DFT results

According to HSE, the H-decorated N vacancy close to the interface of Si3N4 on Si(001) (in the amorphous Si3N4, 3.7 Å away from interface 1) (remark: one site in one model; a metastable level; the passivant doesn't stay bonded at the defect; its depth differs with its charge; this method missed its lab check) has a transition level above valence band of Si (+2/+1) of 0.33 eV.

At the HISS level, an O vacancy near the interface of ZrO2/SiO2 on Si(001) (2.8 Å into the amorphous ZrO2 from interface 3, the second interface of SiO2 with ZrO2, at a site bonded to 4 Zr) (remark: one site in one model; the defect moves or rebonds away from this site; a lower structure may be missing; the same calculation in HSE06 missed its lab check) shows a transition level above valence band of Si (+2/0) of 0.93 eV.

At the HSE level, interstitial H near the interface of HfO2 on Si(001) (0.1 Å into the amorphous HfO2 from interface 2, the lower (001) face of Si against HfO2, bonded to 2 Si at charge +1, bonded to 1 Si at charge -1) (remark: one site in one model; this method missed its lab check) shows a transition level above valence band of Si (+1/-1) of 0.43 eV, a transition level below conduction band of Si (+1/-1) of 0.70 eV, a transition level above valence band of amorphous HfO2 (+1/-1) of 3.30 eV and a transition level below conduction band of amorphous HfO2 (+1/-1) of 2.26 eV.

According to HSE, interstitial Si near the interface of SiO2 on Si(001) (model 3) (in a-SiO2, 2.3 Å from interface 1, nearest neighbours 2 O + 2 Si (q = +2) and 3 Si (q = -2)) (remark: one site in one model; one charge is only metastable; includes a wider rearrangement of the stack; the defect moves or rebonds away from this site; not converged with the cell's size; its depth differs with its charge; this method missed its lab check) has a transition level above valence band of Si (+2/0) of -0.74 eV, a transition level below conduction band of Si (+2/0) of 1.87 eV, a transition level above valence band of amorphous SiO2 (+2/0) of 2.71 eV, a transition level below conduction band of amorphous SiO2 (+2/0) of 4.77 eV, a transition level above valence band of Si (+1/0) of -1.62 eV and a transition level below conduction band of Si (+1/0) of 2.74 eV.

According to TASK, Hf on Si's site near the interface of Hf0.5Zr0.5O2/SiO2 on Si(001) (first SiO2/a-Hf0.5Zr0.5O2 interface (no. 2), 0.1 Å inside the Hf0.5Zr0.5O2, site coordination 4 O) (remark: one site in one model; one charge is only metastable; not converged with the cell's size; the same calculation in HSE06 missed its lab check) has a transition level above valence band of Si (0/-1) of 2.35 eV.

At the HSE level, S-for-Si substitution near the Si4O5N2/Si(001) interface (2.9 Å from interface 1 on the Si side) (remark: one site in one model; this method missed its lab check) shows a transition level above valence band of Si (+2/+1) of 0.26 eV and a transition level above valence band of Si (+1/0) of 0.89 eV.

At the HSE level, interstitial H near the Si(001)/HfSiO4 interface (3.7 Å from interface 1 into the Si, upper Si(001)–HfSiO4 interface, q = +1: bonded to 2 Si, q = -1: bonded to 1 Si) (remark: one site in one model; a metastable level; its depth differs with its charge; this method missed its lab check) shows a transition level above valence band of Si (+1/0) of 0.70 eV, a transition level below conduction band of Si (+1/0) of 0.43 eV, a transition level above valence band of amorphous HfSiO4 (+1/0) of 3.49 eV and a transition level below conduction band of amorphous HfSiO4 (+1/0) of 2.40 eV.

According to r²SCAN, near-interfacial oxygen vacancy in the Al2O3/Si(001) system (1.0 Angstrom into the amorphous Al2O3 layer from interface 2, the lower Si(001) surface facing Al2O3, site bonded to 2 Al + 1 Si) (remark: one site in one model; one charge is only metastable; a nearby site is lower; a lower state of another sort isn't counted; the same calculation in HSE06 missed its lab check) has a transition level above valence band of Si (+1/0) of -0.87 eV.